Calculated properties

H2BPO5 (No. 1), scheme: MBD, parts: layers / HSE06+MBD (on r²SCAN+D4's structures) / E_exf (HSE06+MBD) 48.9 meV Å⁻²